First-principles data

Calculations on hexagonal ordered Sn0.25Ge0.75 (No. 186) (uniaxial strain ε = -3% along [0001]) with PET-OMat-S (machine-learned potential) yield an energy relative to the unstrained cell of 7.707 meV/atom and a uniaxial stress, positive in tension of -3.144 GPa.
Calculations on zinc-blende GaAs (F-43m) (+3% biaxial strain in the (001) plane, other dimensions held) with optB88-vdW yield an energy relative to the unstrained cell of 16.46 meV/atom and a mean in-plane stress, positive in tension of 3.622 GPa.
Calculations on AuCuIn2O4 (C2/m) (-2.4% uniaxial strain along [100], other dimensions held) with MACE-MPA-0+D3(BJ) (machine-learned potential) yield an energy relative to the unstrained cell of 6.962 meV/atom and a uniaxial stress, positive in tension of -6.490 GPa.
With SevenNet-0 (machine-learned potential), we obtain for fcc Ca (uniaxial strain ε = -2% along [001]) an energy relative to the unstrained cell of 0.633 meV/atom and a uniaxial stress, positive in tension of -0.237 GPa.